| crystal | symmetry | theory | volume per atom [Å³/atom] |
|---|---|---|---|
| Be2GeSiAs4 | No. 82 | r²SCAN | 19.4 |